Computed values

When LaHfTaO6 (space group Pna21) is calculated with DFT-HSE06, the theoretical minimum direct energy gap is 5.76 eV.
When ordered PtGe0.5Si0.5 (space group Pmc2_1) is calculated with DFT-r2SCAN, the formation energy from the elements is -0.57 eV atom⁻¹.
We ran DFT-r2SCAN on BeGaAlO4 (space group R-3) and found that its rigidity modulus is 65 GPa and its Young's modulus E is 172 GPa.
We ran r2SCAN+rVV10 on LiMg4InO6 (space group Cmmm) and found that its net magnetic moment μ is 0.00 μ_B/atom.
When AgVTeO5 (space group P21/c) is calculated with r2SCAN+rVV10, the formation energy from the elements is -1.59 eV atom⁻¹.
When Sr2Si5N8 (space group Cc) is calculated with r2SCAN+rVV10, the volume is 12.4 Å3/atom.
When the (0001) surface of KYTe2 (space group R-3m) is calculated with r2SCAN+rVV10, the surface energy σ is 0.52 J/m2.
We ran DFT-r2SCAN on Zn3Si5N8 (space group P1) and found that its density is 4.44 g/cc, its E_hull (compound itself excluded from the hull) is 282 meV per atom and its cohesive energy (E_coh) is 4.89 eV atom⁻¹.
We ran DFT-r2SCAN on BaSrCuSF3 (space group P4/nmm) and found that its rigidity modulus is 33 GPa and its Young's modulus E is 85 GPa.
When an interstitial H atom in RbCdBO3 (space group P2_13) is calculated with the study of a defect in DD-RSH-CAM (with r2SCAN+rVV10's lattice and size correction), the E_f(H_i⁺) at the VBM (DD-RSH-CAM, relative to H2 gas) is -2.64 eV.
When RbPrSe4 (space group P4/nbm) is calculated with DFT-HSE06 (remark: 4f levels left out), the theoretical minimum direct energy gap is 2.12 eV.
When the (100) surface plane of Tl2SiO5 (space group Pnnm) is calculated with DFT-r2SCAN, the surface energy σ is 0.63 J/m2.